{"compound": "anatase polymorph of TiO2 with 4 Mg and 8 Ta incorporated substitutionally at Ti sites for every 12 formula units", "system": "lowest-energy config. found, stress = 0, SG P-1", "method": "r2SCAN+rVV10", "remark": "not checked against measurements", "average bond length d_av of Ta [Å]": 1.969, "shortest Ta–ligand distance [Å]": 1.841, "CN_eff(Ta)": 5.7, "Δr_max(Ta) from the ideal site [Å]": 0.14, "average bond length d_av of Mg [Å]": 2.063, "shortest Mg–ligand distance [Å]": 1.974}
{"compound": "anatase polymorph of TiO2 with 3 Ga and 3 Ta incorporated substitutionally at Ti sites for every 8 formula units", "system": "one quasirandom arrangement, vanishing stress tensor, sp. gr. P1", "method": "r2SCAN+rVV10", "remark": "not checked against measurements", "average bond length d_av of Ta [Å]": 1.964, "shortest Ta–ligand distance [Å]": 1.820, "CN_eff(Ta)": 5.7, "Δr_max(Ta) from the ideal site [Å]": 0.14, "average bond length d_av of Ti [Å]": 1.935, "shortest Ti–ligand distance [Å]": 1.764}
{"compound": "anatase TiO2 with 1 Mg for Ti and 2 Ta for Ti in 8 formula units", "system": "lowest arrangement found, stress-free, space group Cm", "method": "r2SCAN+rVV10", "remark": "not checked against measurements", "average bond length d_av of Ta [Å]": 1.970, "CN_eff(Ta)": 5.9, "average bond length d_av of Ti [Å]": 1.948, "CN_eff(Ti)": 5.9, "average bond length d_av of Mg [Å]": 2.037, "CN_eff(Mg)": 5.8}
{"compound": "(K, Ta) co-doped Ruddlesden-Popper Sr2TiO4 (1 K on Sr sites and 1 Ta on Ti sites per 4 formula units)", "system": "most stable configuration found, fully relaxed cell, orthorhombic Pmm2", "method": "r2SCAN+rVV10", "remark": "not checked against measurements", "average bond length d_av of Ta [Å]": 1.972, "shortest Ta–ligand distance [Å]": 1.954, "CN_eff(Ta)": 5.9, "Δr_max(Ta) from the ideal site [Å]": 0.04, "Δr_max(O) from the ideal site [Å]": 0.08}